DFT results

Within PBEsol, CoAg₂Cu [P4/mmm] is found to have an elastic constant C33 of 173.4 GPa, an elastic constant C44 of 74.45 GPa, a largest spin moment on one atom of 1.742 μB, a Poisson's ratio (Hill average) of 0.349, a longitudinal speed of sound in a polycrystal of 4.584 km/s and a transverse speed of sound in a polycrystal of 2.207 km/s.
ordered Nb₂W₂.₅Mo₀.₅ [P4/mmm] was studied in HSE06 (remark: doubtful: it includes the strain energy of another functional's geometry), where its formation energy equals -0.06 eV per atom.
Sc₄SnSbTe₂ [P2/m] (lattice parameters set to Sc₄SnAsTe₂ values) was studied in r2SCAN-L, where its density of states within about 0.2 eV of the Fermi level equals 0.329 states/eV per atom.
ordered ScHf₀.₅Zr₁.₅Zn₃ [I4mm] (-2% (001) biaxial strain) was studied in r2SCAN, where its density of states within about 0.4 eV of the Fermi level equals 0.679 states/eV per atom, its energy relative to the unstrained cell equals 3.074 meV/atom and its mean in-plane stress, positive in tension equals -1.514 GPa.